First-principles data

Formula & Space group & System & Functional & Remark & Result & lab value \\
\hline
Ba2PCl & R-3m & (10-10) biaxial strain, ε = +3% & DFT (PBEsol) & - & strain perpendicular to the (10-10) plane -2.182 % & - \\
Sr2ZrHfO6 & P4mm & - & SevenNet-l3i5 (machine-learned potential) & - & wavenumber of the lowest-lying optical phonon at the Brillouin zone centre (negative if imaginary) 43.71 cm⁻¹ & - \\
Y2GaAlN4 & P3m1 & - & DFT (PBE) & - & heat of formation -0.99 eV per atom & - \\
PdTaNbS6 & Cm & ε_[010] = +1.5%, uniaxial & PBE+D3(BJ) & - & maximum distance from Ta to its first-shell neighbors 2.584 Å; strain averaged over the two transverse directions -0.302 % & - \\
HfTi3N2 & Amm2 & (010) biaxial strain, ε = -0.5% & DFT (PBEsol) & - & density of states within about 0.2 eV of the Fermi energy 0.470 states/eV per atom; E(ε) − E(0) 1.022 meV atom⁻¹; mean in-plane stress (negative in compression) -2.554 GPa & - \\
W2SeTe3 & P-3m1 & at 2 GPa & HSE06@PBE & doubtful: the step to a band edge, which was taken from another method's bands, may not hold here & calculated bandgap energy 0.81 eV & - \\
In2ClI & Amm2 & ε_biax = +3.6% in the (001) plane, all other strains zero & LDA (VWN) & - & direction-averaged hole mass mh (harmonic mean) 0.383 m_e & - \\
SrCaHf2O6 & P4/mmm & - & PBE+rVV10L & - & calculated smallest valence-to-conduction band gap at the same k-point 3.815 eV & - \\
Heusler Ni2MnSn & - & - & DFT (r2SCAN) & - & magnetic moment 1.10 Bohr magnetons per atom & saturation moment per atom 1.05 μB (L21, spontaneous magnetisation at 4.2 or 5 K) \\
KLiNb2O6 & R3 & - & WC & doubtful & average electron effective mass 2.46 m_e & - \\
SnSi3C4 & Pmm2 & - & DFT (PBEsol) & - & longitudinal acoustic velocity (polycrystalline average) 9.397 km/s; isotropic aggregate VS 5.782 km/s; Debye temperature (elastic) 839.4 K & - \\
SrGa2 & P6/mmm & - & DFT (r2SCAN) & - & average volume per atom 25.7 Å³ per atom & - \\
Gd2Cd3Bi4 & Cmce & - & PBE+U & - & a-axis length 6.689 Å; b-axis length 16.41 Å; unit-cell edge length c 9.645 Å & - \\
HgZnS2 & P63mc & - & WC & - & average electron effective mass 0.05 m_e & - \\
AlBN2 & R3m & (0001) biaxial strain, ε = +1% & PET-MAD-S 1.6 (machine-learned potential) & - & average volume per atom 8.3 Å³ per atom & - \\
Ge5Si11 & Pm & (010) biaxial strain, ε = +1% & DFT (r2SCAN) & - & E(ε) − E(0) 2.727 meV atom⁻¹; mean in-plane stress (negative in compression) 2.103 GPa & - \\